DFT results

BiLa₃O₃ in C2/m
functional: HSE06
lowest Γ-point phonon frequency excluding acoustic modes (imaginary reported as negative): 46.25 cm-1

CuRb₃I₂ in Immm
functional: LDA
lowest Γ-point phonon frequency excluding acoustic modes (imaginary reported as negative): 34.00 cm-1

CuAuPt₂ in P4/mmm
functional: PBEsol
lowest Γ-point phonon frequency excluding acoustic modes (imaginary reported as negative): 70.70 cm-1
phonon resistivity ρ_ph perpendicular to c at T = 300 K: 5.853 μΩ·cm
e-ph resistivity at 300 K (I ∥ c): 6.535 μΩ·cm
e-ph coupling constant: 0.262
electron mean free path at 300 K: 15.48 nm

Pd₂TaTiSi₂ in Amm2
functional: r2SCAN
lowest Γ-point phonon frequency excluding acoustic modes (imaginary reported as negative): 92.05 cm-1